First-principles data

At the DFT (PBEsol) level, In3AlAs2Sb2 in P3m1 (+2% uniaxial deformation along [0001], cell otherwise fixed) shows a strain energy of 3.724 meV per atom and a σ_uniaxial (tensile > 0) of 1.968 GPa.